DFT results

Within HISS, an As vacancy close to the interface between Al2O3 and the As-terminated In0.5Ga0.5As(001) surface (9.7 Å into the In0.5Ga0.5As from interface 1, the upper As-terminated (001) face of In0.5Ga0.5As against Al2O3, site bonded to 2 Ga + 2 In) (remark: one site in one model; the same calculation in HSE06 missed its lab check) is found to have a defect effective U parameter centered on charge state +2 of -0.57 eV and a defect effective U parameter centered on charge state +1 of 1.40 eV.

a near-interface Ge vacancy in GeO2/Ge(001) (Ge side of interface 1, 7.9 Å in, site bound to 4 Ge) was studied in HISS (remark: one site in one model; a nearby site is lower; a lower state of another sort isn't counted; not converged with the cell's size; the same calculation in HSE06 missed its lab check), where its defect effective U parameter centered on charge state -3 equals 0.33 eV.

O interstitial near the amorphous HfO2/amorphous InGaZnO4 interface (3.8 Å into a-HfO2 from interface 1, q = +2: 3 Hf neighbours, q = -2: 1 Ga + 2 Hf + 1 In neighbours) was studied in hybrid DFT (HSE06) (remark: one site in one model; the defect moves or rebonds away from this site; this method missed its lab check), where its defect effective U parameter centered on charge state 0 equals 1.84 eV.

Within TASK, O interstitial near the amorphous La2O3/amorphous SiO2 interface (distance to interface 1 = 3.2 Å, in a-La2O3, local coordination 4 La + 1 O at q = +2, 4 La at q = -2) (remark: one site in one model; includes a wider rearrangement of the stack; the defect moves or rebonds away from this site; not converged with the cell's size; its depth differs with its charge; the same calculation in HSE06 missed its lab check) is found to have a defect effective U parameter centered on charge state 0 of 0.43 eV and a defect effective U parameter centered on charge state -1 of -0.95 eV.

Within TASK, a Si vacancy near the interface of SiO2 on the polar faces of 4H-SiC (model 3) (3.2 Å into the 4H-SiC from interface 1, the Si face, (0001), of 4H-SiC against SiO2, at a site bonded to 4 C) (remark: one site in one model; the same calculation in HSE06 missed its lab check) is found to have a defect effective U parameter centered on charge state -2 of 0.90 eV and a defect effective U parameter centered on charge state -3 of 0.53 eV.

Zn substituting for Hf near the a-HfO2/a-In3GaZn2O8 interface (z = 2.5 Å into a-HfO2 (z = 0 at interface 2), bonding neighbors: 7 O) was studied in hybrid DFT (HSE06) (remark: one site in one model; includes a wider rearrangement of the stack; involves a charge at which the stack's own anions bond to each other; this method missed its lab check), where its defect effective U parameter centered on charge state -1 equals -1.11 eV.

N on O's site near the interface of amorphous HfO2 on amorphous InGa3Zn2O8 (1.5 Å into the amorphous InGa3Zn2O8 from interface 1, at a site bonded to 2 Ga + 1 Hf) was studied in TASK (remark: one site in one model; includes a wider rearrangement of the stack; not converged with the cell's size; an unsure charge correction; the same calculation in HSE06 missed its lab check), where its defect effective U parameter centered on charge state +1 equals 1.24 eV.

Within HISS, H_i close to the Ge(001)–HfO2 boundary (0.1 Å into the Ge from interface 2, the lower (001) face of Ge against HfO2, bonded to 1 O at charge +1, bonded to 1 O at charge -1) (remark: one site in one model; includes a wider rearrangement of the stack; the H stays a proton, with its electrons on the stack's own atoms; its depth differs with its charge; the same calculation in HSE06 missed its lab check) is found to have a defect effective U parameter centered on charge state 0 of -2.26 eV.